Computed values

Formula, Space group, Functional, Density of states within about 0.2 eV of the Fermi level [states/eV per atom], Spin polarisation near the Fermi level [%], Largest spin moment on one atom [μB]
hexagonal MoAu5, P-62m, r2SCAN, 0.406, 7.35, 1.078